amorphous oxide of Ga and Zn in the atomic ratio 5:1, Zn atom (neighbours O at 1.93, 1.93, 2.06 and 2.15 Å; nearest metal Ga at 3.09 Å; 2.27 Å from the defect) at an O vacancy (charge +2; the missing O was bonded to 3 Ga and 1 Zn; nearest metals Zn at 2.3 Å, Ga at 2.4 Å, Ga at 2.5 Å, Ga at 2.6 Å and Ga at 3.2 Å) by r2SCAN ΔSCF (remark: not checked against measurements; a learned potential made the glass; includes a lasting rearrangement of the glass; without the cell's charged background, about 0.2 eV higher per unit of positive charge) => Zn 2p BE shift vs. mean Zn BE of the defect-free film 0.56 eV